First-principles data

ordered In0.125Al0.875N (space group Cm, #8), Si atom occupying an Al lattice site, alloy with ordered site occupancy, 4b crystallographic site with 4 adjacent nitrogen atoms, 1.89 Å away on average by DD-RSH-CAM → nearest-neighbour Si–N distance, charge state +1 1.75 Å, off-center displacement of Si (charge state +1) 0.01 Å
ordered Sc0.125Al0.875N (space group Cm, #8), Si atom occupying a N lattice site, atomically ordered alloy, substitution at the 2a Wyckoff site, 4 neighbouring Al atoms, average site–Al distance 1.94 Å by DFT-r2SCAN → nearest-neighbour Si–N distance, charge state +5 1.77 Å, off-center displacement of Si (charge state +5) 1.53 Å, nearest-neighbour Si–Al distance, charge state +1 2.33 Å, off-center displacement of Si (charge state +1) 0.18 Å, nearest-neighbour Si–Al distance, charge state 0 2.26 Å, off-center displacement of Si (charge state 0) 0.12 Å
w-AlN, Si interstitial by DFT-HSE06 (remark: the guest may have taken a host atom's site) → nearest-neighbour Si–N distance, charge state +4 1.68 Å
wurtzite InN, Si interstitial by DD-RSH-CAM → nearest-neighbour Si–N distance, charge state +4 1.76 Å
GaAl7N8 (space group Cm), Si on Ga's site, an ordered alloy by DFT-HSE06 → nearest-neighbour Si–N distance, charge state +1 1.78 Å, off-center displacement of Si (charge state +1) 0.00 Å
orthorhombic N5Ta3, Si interstitial by DFT-r2SCAN → nearest-neighbour Si–N distance, charge state +4 1.70 Å, nearest-neighbour Si–N distance, charge state +2 1.80 Å